Calculated properties

Calculations on MnH2P2O7 [C2/c] with r2SCAN+U yield an elastic constant (C44) of 40.5 GPa, an elastic constant (C55) of 42.5 GPa, an elastic constant (C66) of 34.5 GPa, an elastic constant (C15) of -33.7 GPa, an elastic constant (C25) of -4.8 GPa and an elastic constant (C35) of -6.0 GPa.